Computed values

formula; case; theory; remark; result
reaction ZrCp2Cl2* + AlH3* → ZrCp2Cl* + AlH3Cl* on Al-terminated D023-ZrAl3(110); -; harmonic transition-state theory on optB88-vdW//rev-vdW-DF2; the same calculation in rev-vdW-DF2 missed its lab check on barriers; "log10 of the forward rate constant in s⁻¹ (200 °C, per site at unit coverages) 5.2; log10 of the forward rate constant in s⁻¹ (300 °C, per site at unit coverages) 6.3; log10 of the forward rate constant in s⁻¹ (400 °C, per site at unit coverages) 7.1; log10 of the backward rate constant in s⁻¹ (300 °C, per site at unit coverages) 5.3"
reaction Al(acac)I2* → Al(acac)I* + I* on Al/Cu-terminated η2-CuAl(001) (axes b < c < a); acac: acetylacetonate; harmonic transition-state theory on RPBE//rev-vdW-DF2; -; "log10 of the forward rate constant in s⁻¹ (200 °C) 11.6; log10 of the forward rate constant in s⁻¹ (300 °C) 11.7; log10 of the forward rate constant in s⁻¹ (400 °C) 11.8; log10 of the backward rate constant in s⁻¹ (300 °C, per site at unit coverages) 4.7; log10 of the reaction probability per collision from the gas (300 °C) -5.1"
reaction RhO(EtCp)* → RhO* + (EtCp)* on Rh(211); -; harmonic transition-state theory on rev-vdW-DF2; "this method missed its lab check on barriers; a bond is so stretched that an adsorbate may be little more than its pieces"; "log10 of the forward rate constant in s⁻¹ (200 °C) 8.9; log10 of the forward rate constant in s⁻¹ (300 °C) 9.6; log10 of the forward rate constant in s⁻¹ (400 °C) 10.1"
the reaction SiH2Cl2* → SiH2Cl* + Cl* on Ru/Si-terminated CsCl-type RuSi(110) precovered with 7.2 Cl per nm²; 0.97 nm² cell; harmonic transition-state theory on rev-vdW-DF2; "this method missed its lab check on clean surfaces' barriers; the layer rearranges into a higher form than its reference, and a lower one may exist; the saddle has no imaginary mode on a rigid slab; the surface itself rearranges; the saddle is mainly another motion than the bond's breaking"; "log10 of the forward rate constant in s⁻¹ (200 °C) 4.8; log10 of the forward rate constant in s⁻¹ (300 °C) 6.3; log10 of the forward rate constant in s⁻¹ (400 °C) 7.2"
reaction MoCp(CO)2(NO)* → MoCp(CO)2* + NO* on Mo(321) precovered with 10.8 H per nm²; lateral cell area: 1.67 nm²; harmonic transition-state theory on r²SCAN+rVV10//rev-vdW-DF2; "the same calculation in rev-vdW-DF2 missed its lab check on clean surfaces' barriers; an adsorbed state may be short-lived; a lower path, on which other bonds change too, may exist; may be too fast, as any rise to the separated fragments isn't counted"; "log10 of the forward rate constant in s⁻¹ (200 °C) 3.8; log10 of the forward rate constant in s⁻¹ (300 °C) 5.4; log10 of the forward rate constant in s⁻¹ (400 °C) 6.6"
bond cleavage in Si2H6* to yield SiH3SiH2* and H* on Ru(0001) with an acetylacetonate adlayer of 2.5 ligands nm⁻²; 1.59 nm² cell, acac: acetylacetonate; harmonic transition-state theory on rev-vdW-DF2; "this method missed its lab check on clean surfaces' barriers; an adsorbate has partly split; an adsorbed state may be short-lived; it may split as it lands"; "log10 of the forward rate constant in s⁻¹ (200 °C) 12.7; log10 of the forward rate constant in s⁻¹ (300 °C) 12.8; log10 of the forward rate constant in s⁻¹ (400 °C) 12.9"
reaction Ir(Cp)* → Ir(cyclo[CCHCHCHCH])* + H* on Ir(100); -; harmonic transition-state theory on optB88-vdW//rev-vdW-DF2; the same calculation in rev-vdW-DF2 missed its lab check on barriers; "log10 of the forward rate constant in s⁻¹ (200 °C) -1.6; log10 of the forward rate constant in s⁻¹ (300 °C) 0.8; log10 of the forward rate constant in s⁻¹ (400 °C) 2.5"
the reaction SiBrI* → SiI* + Br* on Si-terminated ZrSi2(021) (axes c < a < b); -; harmonic transition-state theory on RPBE//rev-vdW-DF2; -; "log10 of the forward rate constant in s⁻¹ (200 °C) 9.1; log10 of the forward rate constant in s⁻¹ (300 °C) 9.7; log10 of the forward rate constant in s⁻¹ (400 °C) 10.1; log10 of the backward rate constant in s⁻¹ (300 °C, per site at unit coverages) 1.7"
the reaction cyclo[CH(SiI)CHCHCHCH]* → (Cp)* + SiI* on Si-terminated C49-TiSi2(021) (axes a < c < b); -; harmonic transition-state theory on rev-vdW-DF2; this method missed its lab check on barriers; "log10 of the forward rate constant in s⁻¹ (200 °C) 7.7; log10 of the forward rate constant in s⁻¹ (300 °C) 8.8; log10 of the forward rate constant in s⁻¹ (400 °C) 9.6; log10 of the backward rate constant in s⁻¹ (300 °C, per site at unit coverages) 7.1"
adsorbed AlH(CH3)2 splitting into adsorbed AlH(CH3) and CH3 on Al/Ni-terminated NiAl(110) predosed with 1.2 iPr-dad per nm²; 1.64 nm² cell, iPr-dad: 1,4-diisopropyl-1,4-diazabutadiene; harmonic transition-state theory on optB88-vdW//rev-vdW-DF2; the same calculation in rev-vdW-DF2 missed its lab check on clean surfaces' barriers; "log10 of the forward rate constant in s⁻¹ (200 °C) 5.5; log10 of the forward rate constant in s⁻¹ (300 °C) 6.6; log10 of the forward rate constant in s⁻¹ (400 °C) 7.4; log10 of the backward rate constant in s⁻¹ (300 °C, per site at unit coverages) 12.3; log10 of the reaction probability per collision from the gas (300 °C, if the layer doesn't block it) 0.0"
reaction AlCl3* → AlCl2* + Cl* on Al-terminated γ-TiAl(110) precovered with 8.8 CH3 per nm²; lateral cell area: 1.37 nm²; harmonic transition-state theory on rev-vdW-DF2; "this method missed its lab check on clean surfaces' barriers; the surface itself rearranges; the layer rearranges into a lower form than its reference; the layer has a lower arrangement that the search missed; counts from the reactant's rearranged layer; the search may have missed a lower arrangement of the layer; may include a further rebuilding of the surface; the layer is metastable; no saddle, and the path may rise further; may be too fast, as any rise to the separated fragments isn't counted"; "log10 of the forward rate constant in s⁻¹ (200 °C) 10.8; log10 of the forward rate constant in s⁻¹ (300 °C) 11.1; log10 of the forward rate constant in s⁻¹ (400 °C) 11.2"
reaction Ni(CH2CHCH2)(Cp)* → Ni(CH2CHCH2)* + (Cp)* on Si-terminated NiSi2(111) precovered with 7.8 Cl per nm²; lateral cell area: 1.15 nm²; harmonic transition-state theory on r²SCAN+rVV10//rev-vdW-DF2; "the same calculation in rev-vdW-DF2 missed its lab check on clean surfaces' barriers; the surface itself rearranges; the layer rearranges into a higher form than its reference, and a lower one may exist; DFT didn't follow the whole path; may be too fast, as any rise to the separated fragments isn't counted"; "log10 of the forward rate constant in s⁻¹ (200 °C) -17.0; log10 of the forward rate constant in s⁻¹ (300 °C) -12.0; log10 of the forward rate constant in s⁻¹ (400 °C) -8.4; log10 of the reaction probability per collision from the gas (300 °C, if the layer doesn't block it) -23.0"
the reaction Hf(NH3)I3* → HfI3* + NH3* on Hf/N-terminated HfN(100); -; harmonic transition-state theory on optB88-vdW//rev-vdW-DF2; the same calculation in rev-vdW-DF2 missed its lab check on barriers; "log10 of the forward rate constant in s⁻¹ (200 °C) 6.6; log10 of the forward rate constant in s⁻¹ (300 °C) 7.7; log10 of the forward rate constant in s⁻¹ (400 °C) 8.5"
the reaction CH3CCH* → CH3CC* + H* on Co/Si-terminated CoSi2(110); -; harmonic transition-state theory on r²SCAN+rVV10//rev-vdW-DF2; the same calculation in rev-vdW-DF2 missed its lab check on barriers; "log10 of the forward rate constant in s⁻¹ (200 °C) -4.1; log10 of the forward rate constant in s⁻¹ (300 °C) -1.0; log10 of the forward rate constant in s⁻¹ (400 °C) 1.2; log10 of the backward rate constant in s⁻¹ (300 °C, per site at unit coverages) 5.2; log10 of the reaction probability per collision from the gas (300 °C) 0.0"
the reaction SiCl2F2* → SiClF2* + Cl* on Si-terminated HfSi(210) (axes b < c < a); -; harmonic transition-state theory on RPBE//rev-vdW-DF2; "DFT didn't follow the whole path; the reactant is unbound in this method, so this means little"; "log10 of the forward rate constant in s⁻¹ (200 °C) 7.6; log10 of the forward rate constant in s⁻¹ (300 °C) 8.4; log10 of the forward rate constant in s⁻¹ (400 °C) 8.9"
reaction Ru(dmbd)(CO)3* → Ru(CO)3* + dmbd* on Al-terminated RuAl(100) precovered with 6.2 CH3 per nm²; 1.61 nm² cell, dmbd: 2,3-dimethylbutadiene; harmonic transition-state theory on rev-vdW-DF2; "this method missed its lab check on clean surfaces' barriers; a lower path may have been missed; DFT didn't follow the whole path; may be too fast, as any rise to the separated fragments isn't counted"; "log10 of the forward rate constant in s⁻¹ (200 °C) -1.6; log10 of the forward rate constant in s⁻¹ (300 °C) 0.9; log10 of the forward rate constant in s⁻¹ (400 °C) 2.6; log10 of the reaction probability per collision from the gas (300 °C, if the layer doesn't block it) -12.2"
SiHCl3* dissociation to SiHCl2* + Cl* on the (112) face of Si-terminated tetragonal MoSi2 carrying 4.0 N(CH3)2 per nm²; lateral cell area: 1.24 nm²; harmonic transition-state theory on RPBE//rev-vdW-DF2; "the barrier may be too low, as DFT didn't follow the whole path; the reactant is unbound in this method, so this means little"; "log10 of the forward rate constant in s⁻¹ (200 °C) -0.9; log10 of the forward rate constant in s⁻¹ (300 °C) 1.6; log10 of the forward rate constant in s⁻¹ (400 °C) 3.4"
reaction Al(C2H5)2(acac)* → Al(C2H5)(acac)* + C2H5* on Al/Cu-terminated θ-CuAl2(101); acac: acetylacetonate; harmonic transition-state theory on optB88-vdW//rev-vdW-DF2; "the same calculation in rev-vdW-DF2 missed its lab check on barriers; the saddle has no imaginary mode on a rigid slab; the surface itself rearranges; the barrier may be too low, as DFT didn't follow the whole path; the barrier may be far too high, as the path may not begin at the reactant's lowest pose"; "log10 of the forward rate constant in s⁻¹ (200 °C) 1.6; log10 of the forward rate constant in s⁻¹ (300 °C) 3.4; log10 of the forward rate constant in s⁻¹ (400 °C) 4.7; log10 of the backward rate constant in s⁻¹ (300 °C, per site at unit coverages) -1.9; log10 of the reaction probability per collision from the gas (300 °C) -5.0"
reaction Ni(CH2CHCH2)(Cp)* → Ni(cyclo[CCHCHCHCH])(CH2CHCH2)* + H* on Ni/Si-terminated NiSi(111) precovered with 1.9 (Cp) per nm²; lateral cell area: 1.54 nm²; harmonic transition-state theory on r²SCAN+rVV10//rev-vdW-DF2; "the same calculation in rev-vdW-DF2 missed its lab check on clean surfaces' barriers; may be too fast, as any rise to the separated fragments isn't counted"; "log10 of the forward rate constant in s⁻¹ (200 °C) 1.7; log10 of the forward rate constant in s⁻¹ (300 °C) 3.8; log10 of the forward rate constant in s⁻¹ (400 °C) 5.3; log10 of the reaction probability per collision from the gas (300 °C, if the layer doesn't block it) 0.0"
surface reaction AlH(CH3)2* → Al(CH3)2* + H* over Al3Sc(111) (Al/Sc termination) at an acac coverage of 2.5 per nm²; 2.03 nm² cell, acac: acetylacetonate; harmonic transition-state theory on r²SCAN+rVV10//rev-vdW-DF2; "the same calculation in rev-vdW-DF2 missed its lab check on clean surfaces' barriers; the layer rearranges into a higher form than its reference, and a lower one may exist"; "log10 of the forward rate constant in s⁻¹ (200 °C) 10.8; log10 of the forward rate constant in s⁻¹ (300 °C) 11.1; log10 of the forward rate constant in s⁻¹ (400 °C) 11.4; log10 of the backward rate constant in s⁻¹ (300 °C, per site at unit coverages) 4.8; log10 of the reaction probability per collision from the gas (300 °C, if the layer doesn't block it) 0.0"
decomposition of Si3H8* to SiH3SiH2SiH2* + H* over silicon-terminated tetragonal WSi2(112) with preadsorbed fluorine (14.5 atoms/nm²); lateral cell area: 1.24 nm²; harmonic transition-state theory on RPBE//rev-vdW-DF2; "the surface itself rearranges; the layer rearranges into a lower form than its reference; the layer has a lower arrangement that the search missed; counts from the reactant's rearranged layer; the top may be too high, as its layer is in a higher form than the reactant's; may include a further rebuilding of the surface; the reactant is unbound in this method, so this means little"; "log10 of the forward rate constant in s⁻¹ (200 °C) -12.0; log10 of the forward rate constant in s⁻¹ (300 °C) -7.8; log10 of the forward rate constant in s⁻¹ (400 °C) -4.8"
Al(CH3)2Cl* → Al(CH3)Cl* + CH3* over CoAl(110) terminated by Al and Co, CH2CHCH2 precoverage 3.3 nm⁻²; lateral cell area: 0.91 nm²; harmonic transition-state theory on r²SCAN+rVV10//rev-vdW-DF2; "the same calculation in rev-vdW-DF2 missed its lab check on clean surfaces' barriers; the barrier may be too high, as the path starts above the reactants' lowest state; the saddle has no imaginary mode on a rigid slab; the slab's lower magnetic state isn't used; may be too fast, as any rise to the separated fragments isn't counted"; "log10 of the forward rate constant in s⁻¹ (200 °C) 5.2; log10 of the forward rate constant in s⁻¹ (300 °C) 6.4; log10 of the forward rate constant in s⁻¹ (400 °C) 7.2; log10 of the reaction probability per collision from the gas (300 °C, if the layer doesn't block it) 0.0"
the reaction SiI2(CH3)2* → SiI2CH3* + CH3* on Cu(111); -; harmonic transition-state theory on optB88-vdW//rev-vdW-DF2; "the same calculation in rev-vdW-DF2 missed its lab check on barriers; the path may rise further; only an estimate, as no saddle converged; further bonds break past the saddle"; "log10 of the forward rate constant in s⁻¹ (200 °C) 1.9; log10 of the forward rate constant in s⁻¹ (300 °C) 4.0; log10 of the forward rate constant in s⁻¹ (400 °C) 5.5; log10 of the reaction probability per collision from the gas (300 °C) -5.7"